Calculated properties

- intermetallic Cu₂AuGa in No. 225: PBE calculated Eg 0.0 eV
- ordered PtGe₀.₅Si₀.₅ in No. 26: PET-OMat-S (machine-learned potential) (remark: without LO-TO splitting) highest optical phonon frequency at Γ 370 cm⁻¹
- platinum diselenide, two-dimensional crystal: PBE conduction band minimum below the vacuum level 4.4 eV
- ordered InGa₀.₅Al₀.₅O₃ in No. 8: LAK effective mass of electrons 0.27 m0
- CaRe2PAs in P3m1, at 4 GPa: PBE near-Fermi-level density of states (DOS, window half-width ≈ 0.2 eV) 0.487 states/eV per atom
- InGaP2 in P3m1, -1% uniaxial strain along [0001]: GW (G₀W₀@PBE) calculated minimum direct band gap 1.270 eV [observed: unstrained Ga0.5In0.5P (alloy, F-43m): band gap 1.9 eV (298 K, direct, random alloy (disordered Ga/In))]
- Al2NAs in R3m, on the lattice of Al2NP: PBE mean NN distance 2.027 Å, mean As-site bond distance (CN = 4) 2.329 Å
- C54 TiSi2 in Fddd, -1.2% biaxial strain in the (001) plane: PBE near-Fermi-level density of states (DOS, window half-width ≈ 0.2 eV) 0.371 states/eV per atom, energy relative to the unstrained structure 4.133 meV per atom, mean in-plane stress σ∥ (positive = tensile) -4.155 GPa